Formula & Space group & Theory & Result \\
\hline
BeAl2SiN4 & Pc & DFT (r2SCAN) & ρ 3.27 g/cm^3; energy above the convex hull of competing phases 19 meV per atom; crystal binding energy relative to isolated atoms 5.85 eV/atom \\
HfCu$_{4}$Al$_{8}$ & I4/mmm, #139 & DFT (r2SCAN) & ρ 5.76 g/cm^3; energy above the convex hull of competing phases 48 meV per atom; crystal binding energy relative to isolated atoms 4.15 eV/atom; total DOS at the Fermi energy 0.27 per eV per atom \\
BaBS$_{3}$ & P1, #1 & r2SCAN+rVV10 & average volume per atom 25.0 Å^3/atom \\
Li$_{3}$Ga(BO$_{3}$)$_{2}$ & P$\bar{1}$, #2 & DFT (r2SCAN) & ρ 2.97 g/cm^3; energy above the convex hull of competing phases 14 meV per atom; crystal binding energy relative to isolated atoms 5.52 eV/atom \\